1. Fe(OH)F(11-20) slab (R3m, rhombohedral): r2SCAN+rVV10 E_vac − E_VBM 3.39 eV
2. LiTiZn2 (Fm-3m, cubic): DFT-PBEsol K0 84 GPa
3. NaCa2C6S2 (P3m1): DFT-r2SCAN calculated band gap 0.00 eV
4. RhIrS3 (R-3, rhombohedral), temperature: 600, carriers: electrons, doping: 19: phonons at Γ and the response to a field (r2SCAN+rVV10) ε_static as supplied to AMSET 19.4, effective polar optical phonon energy ħω_po 38 meV